[MACE-MPA-0 (machine-learned potential)] GaInLa2O6 in R-3, rhombohedral (remark: doubtful: the cell and its end members may not have kept one structure): formation energy referenced to the R-3c phases of LaGaO3 and LaInO3 = 9.289 meV/atom